DFT results

HfV2O4 [Imma] | PBEsol | magnetization M: 0.00 Bohr magnetons per atom
tetragonal ZrCr₅Ga₂ intermetallic [P4̄m2] | HSE06 | formation enthalpy: 0.76 eV/atom
orthorhombic Hf₂Nb₂CN₃ [Pmmm] | PBEsol+DMFT | long-time d-shell moment in the paramagnet (maximum over sites): 0.082 Bohr magnetons | max. instantaneous d moment: 1.629 Bohr magnetons | effective mass enhancement: 1.074
tetragonal ordered Cs₀.₅Rb₀.₅NaSe₀.₅Te₀.₅ [P4mm] | PET-MAD-S 1.6 (machine-learned potential) | ΔH_mix relative to Rb₂Na₂SeTe (P4mm) and Cs₂Na₂SeTe (P4mm): 0.973 meV/atom
trigonal HfZr₂SiC₄ [P3m1], +1.5% biaxial strain parallel to (112̄0) | DD-r2SCANH | calculated direct gap E_g,dir: 1.633 eV
Ca4BiS2I [I4/mmm] | PET-OMat-S (machine-learned potential) (remark: without LO-TO splitting) | ω_max(Γ): 222 cm^-1
tetragonal LiSr₂NTe [P4/mmm] | r2SCAN | formation enthalpy: -1.19 eV/atom
tetragonal ordered ZnSe₀.₅Te₀.₅ [I4̄2d] | DSH | calculated VBM–CBM gap: 2.59 eV [lab value: ZnSe0.5Te0.5 (alloy, F-43m): band gap 2.3 eV]